Calculations on Ir(100): cyclo[C(O)CCH2CHCCCH2CH2]* → cyclo[CCCH2CH2CCCH2CH]* + O* with r2SCAN+rVV10//rev-vdW-DF2 (remark: not checked against measurements) yield a reaction energy (each species adsorbed separately) of 0.15 eV.
Calculations on polar orthorhombic (Pca21) HfO2 with Ba on 6.25% of the cation sites and Ta on 12.5% of the cation sites (stress-free, one quasi-random Hf26Ta4Ba2O64 cell, uniform polarization reversal with oxygen crossing the cation planes, through Pbcm) with LDA (remark: not checked against measurements) yield a switching barrier of 99.3 meV per formula unit, an energy of the reversed state relative to the start, with the dopants left in place of 2.6 meV per formula unit and a spontaneous polarization (half the charge switched along c) of 63.8 μC/cm².
Calculations on InAs:Hf (F-43m, N_Hf = 5.6×10²⁰ cm⁻³, 3.12% of In sites) (periodic array of neutral dopants, at the undoped r2SCAN+rVV10 lattice, no spin-orbit coupling) with r2SCAN (remark: not checked against measurements; dopant states pin the Fermi level, so the carrier count is an estimate) yield a mean energy of the minority-spin Hf d level in the conduction band (above the valence band edge) of 1.69 eV, a bottom of the minority-spin Hf d level in the conduction band (above the valence band edge) of 1.59 eV, a top of the minority-spin Hf d level in the conduction band (above the valence band edge) of 1.80 eV, a filling of the minority-spin Hf d level in the conduction band of 0.0 % and a share on Hf of the minority-spin Hf d level in the conduction band of 46 %.
Calculations on adsorbed Si3H8 reacting with adsorbed Br to give adsorbed SiH3SiH2SiH2 plus adsorbed HBr on the Si-terminated (110) surface of Mo3Si precovered with 7.4 Br per nm² (1.35 nm² cell) with RPBE//rev-vdW-DF2 (remark: the barrier may be too high, as the path starts above the reactants' lowest state; the layer rearranges into a higher form than its reference, and a lower one may exist) yield a reverse activation barrier from the separately adsorbed products of 2.60 eV.
With HSE06, we obtain for a carbon–vacancy defect pair (C_Al–Va_Al) in corundum (aluminum(III) oxide) (charge +1, spin 3/2, about C1 symmetry, nucleus: O with 4 Al at 1.86 to 2.04 Å, 9.98 Å from the atom with the most spin) (remark: a state with opposed spins is lower; the ground state is unsure) an isotropic ¹⁷O hyperfine coupling a of -9.44 MHz, an axial ¹⁷O hyperfine coupling b (A∥ = a + 2b) of -7.97 MHz, a quadrupole coupling eQVzz/h of ¹⁷O of 3.23 MHz, a field-gradient asymmetry η of 0.64, a net spin on the atom (in its Voronoi cell) of 0.136 electrons and a net s spin on the atom (in its PAW sphere) of 0.005 electrons.
Calculations on a calcium–zirconium defect pair (Ca_Ga–Zr_Ga) in monoclinic gallium sesquioxide (in its lowest form at each charge) with HSEsol (remark: not checked against measurements) yield a relaxation volume (charge 0) of 20.4 Å³, a slope of the formation energy with tensile biaxial strain in the (001) plane (charge 0) of -346 meV/% and a slope of the formation energy with tensile strain under uniaxial stress along [100] (charge 0) of -75 meV/%.
Calculations on platinum interfacial diffusion at the coincidence-lattice interface of Cu(111) against Ta-terminated WC-type TaN(0001) (matched at 4:3 surface cells, rotated by 30°, TaN strained by -0.6% and -0.6%) with PBEsol (remark: the same calculation in r2SCAN missed its lab check; an idealized interface; may depend on the cell's width) yield a migration barrier of the pair of substitutional Pt and a vacancy on Cu sites (along [-101]) of 0.93 eV and a migration barrier of the pair of substitutional Pt and a vacancy on Cu sites (along [1-21]) of 0.93 eV.
Calculations on an O atom (bonded to 2 In and 1 Ga; 2.93 Å from the defect) at interstitial H (charge -1; as a hydroxyl; nearest metals In at 2.4 Å, Zn at 2.4 Å, In at 2.5 Å, Ga at 2.6 Å and In at 3.1 Å) in amorphous 3:2:1 indium-gallium-zinc oxide with LAK on r2SCAN geometries (remark: such values missed their lab check; a learned potential made the glass; metals trap two of the electrons, and in HSE06 such forms are almost never as stable as charge +1) yield a quadrupole coupling C_Q of ¹⁷O of 4.52 MHz.
Calculations on a single Sb adatom on Cl-terminated Si(111) (one Cl per surface Si atom) with PBEsol (remark: not checked against measurements; the adatom is metastable, as it's lower once it enters or rearranges the surface) yield an adsorption energy from the free atom (negative if bound) of -0.062 eV.
Calculations on a single Fe adatom at a square-microfacet (A-type) step on the Zn(0001) surface with RPBE (remark: the same calculation in r2SCAN+rVV10 missed its lab check on barriers; the adatom is metastable, as it's lower once it enters or rearranges the surface; it may sink or react before it hops; probably depends on the cell's size) yield a hopping barrier on the upper terrace of 0.001 eV.
With TASK, we obtain for near-interface V_N, Si3N4 on the polar faces of Al0.25Ga0.75N (3.9 Å into the Al0.25Ga0.75N from interface 1, the metal face, (0001), of Al0.25Ga0.75N against Si3N4, at a site bonded to 4 Ga) (remark: one site in one model; a metastable level in HSE06; the same calculation in HSE06 missed its lab check) a transition level above valence band of Al0.25Ga0.75N (+3/+2) of 0.19 eV and a transition level above valence band of Al0.25Ga0.75N (+2/+1) of 0.02 eV.
With r2SCAN, we obtain for an O atom (bonded to 2 In and 1 Zn; 3.66 Å from the defect) at an O vacancy with one H 3.9 Å away (charge +1; as H on metal; the missing O was bonded to 1 In and 3 Zn; the metals nearest to the vacant site are Zn at 2.0 Å, Zn at 2.1 Å, Zn at 2.4 Å, In at 2.5 Å and In at 3.0 Å) in amorphous 3:1:1 indium-gallium-zinc oxide (remark: not checked against measurements; a learned potential made the glass; without the cell's charged background, about 0.2 eV higher per unit of positive charge; with the core hole its sign may differ) an initial-state O 1s binding-energy shift (relative to its element's mean in the defect-free film) of -0.29 eV and an initial-state O 1s binding-energy shift (relative to the same atom without the defect) of 0.01 eV.
With r2SCAN molecular dynamics, we obtain for one impact of a neutral 50 eV Ar atom on bare (100)-oriented TiN surface (incident at 75° from the normal, on a line that passes 1.63 Å from N at the top and 1.45 Å from Ti 0.2 Å below the top, slab at 0 K, depths below the host's highest atom, negative above it) (remark: one trajectory, not a mean) a distance from the projectile to its nearest atom (at 0.8 fs) of 4.33 Å, a distance from the projectile to its nearest atom (at 5 fs) of 4.16 Å, a distance from the projectile to its nearest atom (at 9.2 fs) of 3.91 Å, a distance from the projectile to its nearest atom (at 13.4 fs) of 3.62 Å, a distance from the projectile to its nearest atom (at 17.6 fs) of 3.43 Å and a distance from the projectile to its nearest atom (at 21.8 fs) of 3.36 Å.
With r2SCAN ΔSCF on r2SCAN+rVV10 geometries, we obtain for a C atom (bonded to 3 H and C; one of 2 alike) of intact adsorbed acetylacetone (enol) on clean (111) surface of aluminum (coverage 0.91 per nm²) (remark: not checked against measurements; the hole is probably overscreened in this small cell) a core-level C 1s binding-energy shift (relative to C bonded to 3 H and C in gaseous Hacac, a mean over 2 such atoms, after adding the adsorbate-free surface's work function) of -1.71 eV and a final-state (screening) part of the C 1s shift (relative to C bonded to 3 H and C in gaseous Hacac, a mean over 2 such atoms, after adding the adsorbate-free surface's work function) of -1.80 eV.
With HSE06 ΔSCF on r2SCAN+rVV10 geometries, we obtain for a C atom (bonded to 3 H and N; one of 8 alike) of intact adsorbed Hf(NMe2)4 on pristine monoclinic HfO2(001) (coverage 0.95 per nm²) (remark: its lab check passed, but had no case like this; the surface is metastable, as it has a lower form; partly dissociated, with a bond stretched by over 18%; includes a rearrangement of the slab) a core-level C 1s binding energy (from the vacuum level of the adsorbate-free surface, calibrated to one measured line) of 290.39 eV.
Calculations on the reaction Si-Si + H2S → Si-SH + H-Si of one molecule with one Si-Si bond in amorphous Si40C44H60 (SiC:H, [H] = 42 at.%) (at one 2.31 Å bond picked as typical, with the attacked Si bonded to 1 H, 2 C and 1 Si, and the leaving Si to 2 C and 2 Si at angles of 103°, 113° and 114° to the bond) with r2SCAN+rVV10 (remark: this method missed its lab check on reaction energies; the glass is a bond-switching model) yield a free energy of reaction (each gas at 1 bar, 25 °C) of 1.64 eV, a free energy of reaction (each gas at 1 bar, 400 °C) of 2.29 eV and a free energy of reaction (each gas at 1 bar, 900 °C) of 3.10 eV.
Calculations on an O atom (bonded to 2 In and 1 Ga; 3.55 Å from the defect) at an O vacancy holding two H (charge +2; as one H on metal and a hydroxyl; the missing O was bonded to 2 In and 2 Ga; nearest metals Ga at 2.0 Å, In at 2.3 Å, Ga at 2.3 Å, In at 3.0 Å and In at 3.3 Å) in amorphous oxide of In and Ga in the atomic ratio 1:1 with r2SCAN (remark: such values missed their lab check; a learned potential made the glass) yield a quadrupole coupling C_Q of ¹⁷O of 6.28 MHz and a field-gradient asymmetry η of 0.19.
Calculations on iodine replacing carbon (I_C) in β-carborundum (charge +1) with PBEsol (remark: from a small supercell, whose images affect the defect strongly) yield an on-site force constant of I (in any direction) of 17.6 eV/Å².
With TASK on r2SCAN geometries, we obtain for V-doped ZnO (P63mc, 6.25% of Zn sites substituted, 2.6×10²¹ cm⁻³) (periodic array of neutral dopants, at the undoped r2SCAN lattice, no spin-orbit coupling) (remark: not checked against measurements; dopant states pin the Fermi level, so the carrier count is an estimate) a shift on doping of the lowest level into which the valence band edge splits (majority spin) of -0.041 eV, a spectral weight of the lowest level into which the valence band edge splits (majority spin) of 74 %, a shift on doping of the second-lowest level into which the valence band edge splits (majority spin) of 3.958 eV and a spectral weight of the second-lowest level into which the valence band edge splits (majority spin) of 10 %.
With r2SCAN+rVV10 + harmonic transition-state theory on rescaled r2SCAN geometries and vibrations, we obtain for diffusion of interstitial boron in tungsten mononitride (space group No. 221) (under 1 bar each of B2H6 and H2, as if the solution stayed dilute and no compound formed) (remark: not checked against measurements; a lower path may have been missed; beyond the dilute limit, so only a formal value) a log10 of the permeability in atoms/(m s) (100 °C) of -41.1, a log10 of the permeability in atoms/(m s) (400 °C) of -10.2 and a log10 of the permeability in atoms/(m s) (800 °C) of 4.2.
Calculations on a vacancy–vacancy defect pair (Va_O–Va_O) in quartz (silicon(IV) oxide) (space group No. 154) (net spin 1 μB at charge +1 and 0 μB at charge 0, in a metastable form at charge +1) with HISS (remark: one charge is never the lowest (negative U); such values missed their lab check) yield a vertical emission energy if radiative (electron capture at charge +1) of 4.33 eV, a vertical photoionization energy (electron release from charge 0) of 8.57 eV, a vertical emission energy if radiative (hole capture at charge 0) of 0.41 eV and a vertical photoionization energy (hole release from charge +1) of 4.64 eV.
Calculations on an O atom (bonded to 3 In; 3.77 Å from the defect) at interstitial H (charge +1; as a hydroxyl; nearest metals Ga at 2.4 Å, Ga at 2.5 Å, Ga at 2.6 Å, In at 2.8 Å and Zn at 2.8 Å) in amorphous 2:3:1 indium-gallium-zinc oxide with HSE06 on r2SCAN geometries (remark: such values missed their lab check; a learned potential made the glass) yield a quadrupole coupling C_Q of ¹⁷O of 4.71 MHz.
Calculations on F on O's site next to Zn on Sn's site in rutile SnO2 (space group P42/mnm) (charge 0, spin 1/2, about Cs symmetry, nucleus: Zn with 4 O at 1.97 to 2.08 Å, part of the defect, 2.3 Å from the atom with the most spin) with HSE06 (remark: the isotropic part lacks core polarization) yield a principal ⁶⁷Zn hyperfine value (smallest in size) of -4.23 MHz, a principal ⁶⁷Zn hyperfine value (middle in size) of -4.64 MHz and a principal ⁶⁷Zn hyperfine value (largest in size) of -4.98 MHz.
Calculations on the reaction Ca-O + H2 → Ca-H + H-O of one molecule with one Ca-O bond in amorphous phase of CaMgSi2O6 (at one 2.36 Å bond picked as typical, with the attacked Ca bonded to 6 O, and the leaving O to 1 Si, 1 Mg and 1 Ca at angles of 104° and 129° to the bond) with r2SCAN on r2SCAN+rVV10 geometries (remark: not checked against measurements; a learned potential made the glass; the search is unsure in glasses with a metal) yield an energy of the molecule beside the bond before it reacts (relative to the free gas and the empty glass) of 0.09 eV.